First-principles data

tetragonal Ca$_{2}$RhIn$_{8}$ (space group P4/mmm), neutral missing indium atom (v$_\text{In}$) (site 1 of 3), supercell size: 33 atoms, reference: pure elements | DFT-PBEsol | E$_{f}$ 0.89 eV
orthorhombic Y$_{2}$FePt$_{3}$Si$_{4}$ (space group C222), gallium at the silicon position (Ga$_\text{Si}$) (site 1 of 3), 1 in every 12 substituted | HSE12s (remark: doubtful: the average over energy may be far from the value at the Fermi level itself, and can even change the other way) | density of states N(E) averaged over approximately E$_{F}$ ± 0.4 eV 0.298 states/eV per atom
rhombohedral ScZn$_{3}$AlO$_{6}$ (space group R3m), neutral missing oxygen atom (v$_\text{O}$) (site 2 of 6), supercell size: 33 atoms, reference: pure elements | hybrid DFT (HSE06) (remark: doubtful: it includes the strain energy of another functional's geometry) | E$_{f}$ 4.06 eV
γ-trititanium pentoxide (space group C2/c), cadmium at the titanium position (Cd$_\text{Ti}$) (site 1 of 2), 1 in every 12 substituted | DFT-PBEsol | density of states N(E) averaged over approximately E$_{F}$ ± 0.4 eV 0.624 states/eV per atom
Cr4N (space group Fdd2) | MACE-MPA-0 (machine-learned potential) | E$_{f}$ -0.15 eV atom⁻¹
monoclinic Cu$_{2}$ZnSiSTe$_{3}$ (space group Cm), mercury at the zinc position (Hg$_\text{Zn}$), 1 in every 4 substituted | optB88-vdW | calculated widest DOS gap near the Fermi level E$_{F}$ 0.249 eV | calculated energy separation between the highest filled and lowest empty states 0.249 eV
monoclinic Sc$_{3}$In$_{2}$GaN$_{6}$ (space group Pm), cadmium at the scandium position (Cd$_\text{Sc}$) (site 3 of 3), 1 in every 12 substituted | BEEF-vdW (remark: doubtful) | cell spin magnetic moment 0.272 μB | largest single-site spin moment (m$_{max}$) 0.035 μB
monoclinic MgHf$_{5}$Ir$_{6}$ (space group C2/m), platinum at the iridium position (Pt$_\text{Ir}$) (next to 6 Hf, 4 Ir and 2 Mg), 1 in every 12 substituted | DFT-PBEsol | substitution energy -0.08 eV